Computed values

crystal  method  remark  highest-frequency Γ mode without LO–TO splitting [cm⁻¹]
A15 Ta3Au  SevenNet-l3i5 (machine-learned potential)  without LO-TO splitting  201